We ran GFN1-xTB (tight binding) on alpha-N4Si3 in P31c (-2.25% (0001) biaxial strain, out-of-plane dimension fixed) (remark: doubtful) and found that its harmonic mean of the directional hole effective masses is 2.550 mₑ.
Experiment gives unstrained CSi (6H, P63mc) a hole mass of 1 m_e (single overall value). When moissanite-6H (CSi) (+0.5% [11-20] uniaxial strain) is calculated with GFN1-xTB (tight binding), the harmonic mean of the directional hole effective masses is 0.891 mₑ, the energy relative to the unstrained structure is 0.308 meV per atom and the σ_uniaxial (tensile > 0) is 1.749 GPa.
When O4SiTi in F-43m is calculated with DFT (LDA) (remark: doubtful), the harmonic mean of the directional hole effective masses is 1.603 mₑ.
We ran PBE+D3 on Ge2SSe3 in C2 (remark: doubtful) and found that its harmonic mean of the directional hole effective masses is 0.539 mₑ.